| crystal | case | method | remark | energy of formation from the perovskites, 0.75 SrTiO3 + 0.25 SrZrO3 [meV per formula unit] |
|---|---|---|---|---|
| Zr-alloyed SrTiO3 perovskite with 2 Zr on the Ti sublattice per 8 formula units | one special quasirandom structure, stress-free | r2SCAN+rVV10 | not checked against measurements | 68.3 |